Computed values

[r2SCAN] Np2Cr2C3 [C2/m, monoclinic]: formation energy = -0.2 eV atom⁻¹
[B3LYP] Ti2SnO6 [C2/m, monoclinic]: formation energy = -2.7 eV atom⁻¹
[r²SCAN+U] Au3Cr7O12 [P63/mcm, hexagonal]: formation energy = -1.9 eV atom⁻¹
[rev-vdW-DF2] α-PtO2 [P-3m1]: formation energy = -0.6 eV atom⁻¹; vs measured: PtO2 (phase not stated): formation enthalpy -134 kJ/mol (298 K)
[r2SCAN] Be3As2 [P42/nmc, tetragonal]: formation energy = -0.2 eV atom⁻¹
[r²SCAN+rVV10] MgHgSn2P4 [I-4, tetragonal]: formation energy = -0.2 eV atom⁻¹
[r2SCAN] SrTcO3 [Imma]: formation energy = -2.4 eV atom⁻¹
[r²SCAN+rVV10] Nd2CuSbSe5 [Pnma]: formation energy = -1.3 eV atom⁻¹
[r²SCAN+rVV10] HgSe3 [C2, monoclinic]: formation energy = -0.1 eV atom⁻¹
[r²SCAN+rVV10] BaTe3 [P-421m, tetragonal]: formation energy = -1.1 eV atom⁻¹
[HSE06] Bi10Mo3O24 [C2, monoclinic]: formation energy = -1.4 eV atom⁻¹
[rev-vdW-DF2] TaS2 [P21/m, monoclinic]: formation energy = -1.1 eV atom⁻¹; vs measured: TaS2 (phase not stated): formation enthalpy -354 kJ/mol, or -1.223 eV/atom (298.15 K)
[r²SCAN+rVV10] Na3BaNiBi5 [P4/nmm, tetragonal]: formation energy = -0.4 eV atom⁻¹
[r²SCAN+rVV10] HgCd7S16 [R-3]: formation energy = -0.4 eV atom⁻¹
[r2SCAN] Na2SrO [P4/nmm, tetragonal], without spin polarization: formation energy = -1.4 eV atom⁻¹
[r2SCAN] Ni4GeSi3 [Pm, monoclinic]: formation energy = -0.4 eV atom⁻¹
[r2SCAN] BaLaMgAuO6 [R3]: formation energy = -2.2 eV atom⁻¹
[r²SCAN+U] MnVO4 [C2/m, monoclinic]: formation energy = -2.2 eV atom⁻¹
[r2SCAN] Rh2InP [Pmmn]: formation energy = -0.7 eV atom⁻¹
[r2SCAN] chalcopyrite LiAlTe2: formation energy = -0.9 eV atom⁻¹
[r2SCAN] TaNbN2 [P-6, hexagonal]: formation energy = -1.4 eV atom⁻¹
[r2SCAN] InNbO2F [P4mm, tetragonal]: formation energy = -2.2 eV atom⁻¹
[r2SCAN] La2Pd5GaO2 [I4/mmm]: formation energy = -1.5 eV atom⁻¹
[r2SCAN] TiCu2H3 [P4/nmm, tetragonal]: formation energy = -0.2 eV atom⁻¹
[HSE06] PbCd6O8 [Fm-3m, cubic]: formation energy = -1.0 eV atom⁻¹
[r²SCAN+rVV10] Ba2GeAs4 [I-42d, tetragonal]: formation energy = -0.9 eV atom⁻¹
[r²SCAN+rVV10] LiBeP [R3m]: formation energy = -0.6 eV atom⁻¹
[r²SCAN+rVV10] TlCuTeS3 [P213]: formation energy = -0.2 eV atom⁻¹
[r2SCAN] Sc3TeSe [P21/m, monoclinic]: formation energy = -1.2 eV atom⁻¹
[B3LYP] NaAl(CN2)2 [Pbcn, orthorhombic]: formation energy = -0.6 eV atom⁻¹
[r2SCAN] Sc17Ti18N36 [I-4m2, tetragonal]: formation energy = -2.0 eV atom⁻¹
[HSE06] CdGe2Se [Pmm2, orthorhombic]: formation energy = -0.3 eV atom⁻¹